Q: What does DFT (r2SCAN) give for Fr2CuAgS4 (Amm2)?
A: The highest Γ-point phonon frequency of the simulation cell is 387.3 cm^-1.